gaseous AlH(tBu)⁺, singlet, cation of: (tert-butyl)hydridoaluminium; ωB97X-D3(BJ); distance from the aluminum centre to a ligand hydrogen atom 1.564 angstrom; distance from the aluminum centre to a ligand carbon atom 1.943 angstrom; C–Al–H angle 180 °
gaseous AlHF2⁻, doublet, anion of: difluorohydridoaluminium; ωB97X-D3(BJ); d(Al–H) 1.635 angstrom; distance from the aluminum centre to a ligand fluorine atom 1.716 angstrom; θ(F–Al–F) 108 °; F–Al–H angle 109 °
gaseous AlHBr2⁻, doublet, anion of: dibromohydridoaluminium; ωB97X-D3(BJ); d(Al–H) 1.614 angstrom; distance from the aluminum centre to a ligand bromine atom 2.382 angstrom; θ(Br–Al–Br) 107 °; Br–Al–H angle 107 °
gaseous AlH3(OMe2), name: (dimethyl ether)trihydridoaluminium; ωB97X-D3(BJ); distance from the aluminum centre to a ligand hydrogen atom 1.599 angstrom; d(Al–O) 1.981 angstrom; smallest angle subtended at aluminum by two bonded hydrogen atoms 117 °; maximum H-Al-H angle 119 °; minimum bond angle θ(H–Al–O) 98 °; maximum H-Al-O angle 99 °
reactant complex (RC) for the ligand-exchange reaction SiHCl₃ + AlCl₃ → SiCl₄ + AlHCl₂ in the gas phase, 2S+1 = 1; ωB97X-D3(BJ); r(Al–H) for the bond made in the reaction 3.20 angstrom; Al-H MBO (bond formed on reaction) 0.00
gaseous AlH(OiPr)⁻, singlet, anion of: hydrido(isopropoxo)aluminium; ωB97X-D3(BJ); distance from the aluminum centre to a ligand hydrogen atom 1.729 angstrom; d(Al–O) 1.789 angstrom; H–Al–O angle 96 °
gas-phase ligand exchange Al(CH3CH(CH3)O)(CH3)2 + BH3 → AlH(CH3)2 + BH2OCH(CH3)2; ωB97X-D3(BJ); d(Al–H) of the new bond in the first product 1.59 angstrom; MBO(Al–H) for the new bond in the first product 0.94; first product's Hirshfeld charge on aluminum 0.55 e; B-O bond length in the second product (bond formed by the reaction) 1.34 angstrom; Mayer bond order between the newly bonded B and O atoms in the second product 1.39; Hirshfeld atomic charge of B in the second reaction product 0.18 e
gaseous AlH2Ph⁻, doublet, anion of: dihydrido(phenyl)aluminium; ωB97X-D3(BJ); distance from the aluminum centre to a ligand hydrogen atom 1.632 angstrom; distance from the aluminum centre to a ligand carbon atom 2.008 angstrom; C–Al–H angle 110 °; θ(H–Al–H) 114 °
gaseous AlH3(AsH3); PBE0-D3(BJ); d(Al-H), centre to ligand 1.594 angstrom; d(Al-As), centre to ligand 2.627 angstrom; intrinsic atomic orbital partial charge on the central aluminum 0.41 e; q(Al) of the central atom from Bader analysis 2.21 e
the gas-phase ligand exchange Al(CH3)2Cl + AlH3 → AlH(CH3)2 + AlH2Cl; ωB97X-D3(BJ); d(Al–H) of the new bond in the first product 1.59 angstrom; MBO(Al–H) for the new bond in the first product 0.94; first product's Hirshfeld charge on aluminum 0.55 e; Al-Cl bond length in the second product (bond formed by the reaction) 2.10 angstrom; Mayer bond order between the newly bonded Al and Cl atoms in the second product 1.18; Hirshfeld atomic charge of Al in the second reaction product 0.52 e
gaseous AlHEt2; PBE0-D3(BJ); d(Al-H), centre to ligand 1.596 angstrom; d(Al-C), centre to ligand 1.962 angstrom; intrinsic atomic orbital partial charge on the central aluminum 0.98 e; q(Al) of the central atom from Bader analysis 2.25 e
gaseous AlHI⁺, singlet, cation of: hydridoiodoaluminium; ωB97X-D3(BJ); d(Al–H) 1.546 angstrom; d(Al–I) 2.332 angstrom; H–Al–I angle 179 °
gaseous AlHEt⁺, singlet, cation of: ethylhydridoaluminium; ωB97X-D3(BJ); distance from the aluminum centre to a ligand hydrogen atom 1.554 angstrom; distance from the aluminum centre to a ligand carbon atom 1.912 angstrom; C–Al–H angle 178 °
the gas-phase ligand exchange Al(CH3CH(CH3)O)(CH3)2 + BH3 → AlH(CH3CH(CH3)O)(CH3) + BH2CH3; ωB97X-D3(BJ); d(Al–H) of the new bond in the first product 1.59 angstrom; MBO(Al–H) for the new bond in the first product 0.96; first product's Hirshfeld charge on aluminum 0.58 e; B-C bond length in the second product (bond formed by the reaction) 1.56 angstrom; Mayer bond order between the newly bonded B and C atoms in the second product 1.16; Hirshfeld atomic charge of B in the second reaction product 0.18 e
gaseous AlH(SiH3)⁺, singlet, cation of: hydrido(silyl)aluminium; ωB97X-D3(BJ); distance from the aluminum centre to a ligand hydrogen atom 1.560 angstrom; d(Al–Si) 2.444 angstrom; H–Al–Si angle 180 °
gaseous AlH2(OtBu); PBE0-D3(BJ); d(Al-H), centre to ligand 1.576 angstrom; d(Al-O), centre to ligand 1.685 angstrom; intrinsic atomic orbital partial charge on the central aluminum 0.95 e; q(Al) of the central atom from Bader analysis 2.31 e